First-principles data

1. I-42d CdSiAs2(110) on I-42d MgGeAs2(110): r2SCAN+rVV10 (remark: not checked against measurements) valence offset (film less substrate) 0.10 eV, conduction offset (film less substrate) 0.00 eV
2. Fm-3m SrO(100) on Pmc21 AlInN2(010) [wurtzite (10-10)]: r2SCAN+rVV10 with HSE06 band edges valence offset (film less substrate) -1.11 eV, conduction offset (film less substrate) 1.15 eV
3. I-42d SiO2(110) on P63mc InN(10-10): r2SCAN+rVV10 with HSE06 band edges valence offset (film less substrate) -3.42 eV, conduction offset (film less substrate) 3.73 eV
4. Si₃Ge(112) [diamond structure (110)] covered by SiGe(110): r2SCAN+rVV10 (remark: not checked against measurements) valence offset (film less substrate) 0.18 eV, conduction offset (film less substrate) 0.41 eV